Simulation summary

PW6B95-D3(BJ)//ωB97X-D3(BJ) gives the pre-reaction complex of the gas-phase protolysis Ru(OH)Cl(CO)₃ + H₂O → Ru(OH)₂(CO)₃ + HCl (singlet spin state) (remark: not checked against measurements) an enthalpy at 298 K relative to the separated reactants of -91.9 kJ/mol.